slab model of the monoclinic ZrO$_{2}$ (-111) surface (P21/c, free-standing, 6 cation layers), with 2 H2O taken up on each face, doped with 1 Al for Zr and 1 interstitial H per 44 Å² cell, dopants in the second cation layer / r2SCAN on r2SCAN+rVV10 geometries (remark: the same calculation in r2SCAN+rVV10 missed its lab check) / segregation energy from the film's middle (negative if favorable): -0.062 eV per Al
a free-standing (001) film of 6 cation layers cut from monoclinic (P21/c) HfO2, 2×1 cell, bare, doped with 2 Al for Hf and 1 O vacancy per 53 Å² cell, dopants in the second cation layer / one-shot HSE06 on r2SCAN+rVV10 orbitals and geometries (remark: the same calculation in r2SCAN+rVV10 missed its lab check) / segregation energy from the film's middle (negative if favorable): -0.572 eV per Al